low-density amorphous structure of InGaZnO4 at 5.53 grams per cubic centimetre, O atom (bonded to 2 Ga and 1 Zn; 2.91 Å from the defect) at an O vacancy (charge 0; the missing O was bonded to 1 In, 1 Ga and 1 Zn; nearest metals Ga at 1.5 Å, Zn at 1.7 Å, In at 2.1 Å, Ga at 2.8 Å and Ga at 3.3 Å) by r²SCAN (remark: not checked against measurements; a learned potential made the glass; with the core hole its sign may differ) → initial-state O 1s binding-energy shift (relative to its element's mean in the defect-free film) 0.16 eV, initial-state O 1s binding-energy shift (relative to the same atom without the defect) -0.23 eV